Computed values

When a neutral Ru vacancy in HfRu3C (Pm-3m) (40-atom cell, from the pure elements) is calculated with r²SCAN+SOC, the defect formation energy is 1.8 eV. We ran MACE-MPA-0 (machine-learned potential) on a Te dopant on a Se site (TeSe) in shandite-type Ni3In2Se2 (site fraction 1/8) and found that its energy of substitution is 0.7 eV. When ScZr4Ru5 (P4/mmm, No. 123) is calculated with PET-MAD-S 1.6 (machine-learned potential), the frequency of the lowest Γ-point optical mode (negative values denote imaginary frequencies) is 44.00 cm-1. We ran PBEsol on a Ge dopant on an In site (GeIn) (site 1 of 2) in Na3InP2 (P21/c, No. 14) (site fraction 1/8) (remark: doubtful) and found that its energy of substitution is 0.7 eV. When a double perovskite Sr2YSbO6(010) slab (t_film = 5.9 Å) is calculated with HSE06, the computed direct band gap is 3.869 eV. When a BaLaNiRuO6(100) slab (I-4, No. 82) (t_film = 8.3 Å) is calculated with HSE06, the ionization potential is 6.2 eV. We ran r²SCAN on a BaSnNb2O8(100) slab (C2/m, No. 12) (t_film = 13.5 Å) and found that its ionization potential is 6.2 eV. When a Pd dopant on a Ni site (PdNi) (4-fold site) in Ca2Ni3GaSi4 (C222, No. 21) (site fraction 1/9) is calculated with PBEsol (remark: doubtful: it relaxed to a cell whose proportions differ from the given one's by over 8%), the energy of substitution is -0.6 eV. When Ti2Se3 (P21/m, No. 11) is calculated with r²SCAN, the shortest interatomic distance is 2.509 angstrom. When Pb3Sn2S2Te3 (Cm, No. 8) is calculated with PET-OMAD-S (machine-learned potential), the Voigt–Reuss–Hill shear modulus is 22.30 GPa, the isotropic Young's modulus in the Voigt–Reuss–Hill (VRH) scheme is 57.68 GPa, the ν_VRH is 0.293, the longitudinal wave velocity of the polycrystalline aggregate is 3.209 km s⁻¹, the shear sound speed (polycrystalline) is 1.735 km s⁻¹ and the elastic Debye temperature θ_D is 187.1 K. When Al substituting for Ga in In2GaSb3 (P21) (1 in 4) is calculated with LDA (remark: doubtful: it includes the strain energy of another functional's geometry), the energy of substitution is -0.1 eV. We ran LDA on K2In2IBr5 (P1, No. 1) (remark: doubtful: it includes the strain energy of another functional's geometry) and found that its heat of formation is -1.4 eV per atom.